{"formula": "Ru(0001) slab with an ordered (2×2) overlayer of O adatoms in threefold hcp positions (¼ monolayer)", "case": "C atom (bonded to 3 H and C) of intact adsorbed MeCHO, 0.99 nm⁻² coverage", "xc": "PBEsol ΔSCF on r2SCAN+rVV10 geometries", "remark": "the hole is probably overscreened in this small cell", "core-level C 1s binding energy (from the Fermi level, calibrated to one measured line) [eV]": 285.50}
{"formula": "dried amorphous SiO2, with strained, exposed Si and 1.4 free OH per nm²", "case": "C atom (in C7H6O; bonded to 3 C) of reacted benzaldehyde (inserted into a surface Si-O bond), coverage 0.69 per nm²", "xc": "r2SCAN ΔSCF on r2SCAN+rVV10 geometries", "remark": "its lab check passed, but had no case like this; one small patch, and a learned potential made the glass; the surface is metastable, as it has a lower form; other products may be lower", "core-level C 1s binding energy (from the vacuum level of the adsorbate-free surface, calibrated to one measured line) [eV]": 289.93}
{"formula": "Si(100)-(2×1), with one OH and one H on each dimer, and every OH on the same side of the row", "case": "C atom (bonded to 3 H and Al; one of 2 alike) of intact adsorbed AlHMe2, coverage 0.85 per nm²", "xc": "HSE06 ΔSCF on r2SCAN+rVV10 geometries", "remark": "its lab check passed, but had no case like this", "core-level C 1s binding energy (from the vacuum level of the adsorbate-free surface, calibrated to one measured line) [eV]": 287.35}
{"formula": "amorphous InGaZnO4 with 6.9 OH per nm²", "case": "C atom (in a molecule with no bond to the surface; bonded to 2 H and 2 C; one of 2 alike) of intact adsorbed Ru(EtCp)2, coverage 0.86 per nm²", "xc": "HSE06 ΔSCF on r2SCAN+rVV10 geometries", "remark": "its lab check passed, but had no case like this; one small patch, and a learned potential made the glass; the surface is metastable, as it has a lower form", "core-level C 1s binding energy (from the vacuum level of the adsorbate-free surface, calibrated to one measured line) [eV]": 290.15}
{"formula": "0.5 ML O(3-fold hollow)/Mo(110)-(2×1)", "case": "C atom (in C2H6N; bonded to 3 H and N; one of 2 alike) of the adsorbed product of the step Ti(NMe2)4 → Ti(NMe2)3* + NMe2*, 0.89 nm⁻² coverage", "xc": "r2SCAN ΔSCF on r2SCAN+rVV10 geometries", "remark": "its lab check passed, but had no case like this; the product may have lower forms", "core-level C 1s binding energy (from the Fermi level, calibrated to one measured line) [eV]": 285.24}
{"formula": "hydroxylated monoclinic HfO₂(1̄11) surface (2.3 terminal OH/nm², 2.3 bridging OH/nm²)", "case": "C atom (bonded to O and 2 C, and to O of the surface) of intact adsorbed acetone, 0.76 nm⁻² coverage", "xc": "HSE06 ΔSCF on r2SCAN+rVV10 geometries", "remark": "its lab check passed, but had no case like this; a bond of the surface opens", "core-level C 1s binding energy (from the vacuum level of the adsorbate-free surface, calibrated to one measured line) [eV]": 293.35}